First-principles data

Within DD-r2SCAN, Mg on Ga's site next to Se on As's site in zinc-blende GaAs in F-43m (in its lowest form at each charge) is found to have a minimum principal component of the elastic dipole tensor for q = 0 (positive = expansive) of 3.5 eV, a second-largest principal component of the elastic dipole tensor for charge state 0 (positive if the defect expands the lattice) of 4.4 eV and an elastic dipole tensor, max. principal value (q = 0, > 0 for expansion) of 4.4 eV.

A silicon atom occupying an aluminum lattice site adjacent to a gallium atom occupying an aluminum lattice site (Si_{Al}–Ga_{Al}) in sapphire (Al2O3) (most stable geometry for each charge state) was studied in r²SCAN (remark: not checked against measurements), where its lowest of the three principal elastic dipole components, charge -1, Fermi level pinned to the VBM (positive = lattice dilation) equals 7.8 eV, its intermediate principal double-force moment of the defect (elastic dipole, positive = expansive), charge -1, Fermi level at the top of the valence band equals 23.8 eV and its largest principal elastic dipole component, q = -1, Fermi level referenced to and set at the VBM (positive sign for lattice dilation) equals 23.8 eV.

A vacancy on the oxygen sublattice adjacent to an yttrium atom occupying a lanthanum lattice site (V_{O}–Y_{La}) in hexagonal La2O3 in P-3m1, #164 (most stable geometry for each charge state) was studied in HSE (remark: not checked against measurements), where its minimum principal component of the elastic dipole tensor for q = 0 (positive = expansive) equals -0.6 eV, its second-largest principal component of the elastic dipole tensor for charge state 0 (positive if the defect expands the lattice) equals -0.5 eV and its elastic dipole tensor, max. principal value (q = 0, > 0 for expansion) equals 0.9 eV.

A vacancy on the oxygen sublattice adjacent to an indium atom occupying a hafnium lattice site (V_{O}–In_{Hf}) in m-HfO2 (most stable geometry for each charge state) was studied in DD-r2SCAN (remark: not checked against measurements), where its lowest of the three principal elastic dipole components, charge +1, Fermi level pinned to the VBM (positive = lattice dilation) equals -2.5 eV, its intermediate principal double-force moment of the defect (elastic dipole, positive = expansive), charge +1, Fermi level at the top of the valence band equals 2.6 eV and its largest principal elastic dipole component, q = +1, Fermi level referenced to and set at the VBM (positive sign for lattice dilation) equals 5.1 eV.